Ta((CH3)3CNH2)(NH)* → Ta(NH)* + (CH3)3CNH2* on the N-terminated ε-TaN(10-11) surface | rev-vdW-DF2 (remark: the barrier may be far too high, as the path may not begin at the reactant's lowest pose) | tantalum-nitrogen distance in the activated complex (bond being broken) 4.58 Å | ν_imag of the transition state (magnitude, slab frozen) 62 cm^-1 | Q_ads^TS (Bader, net) 0.41 e | ZPE difference between transition state and initial state -0.07 eV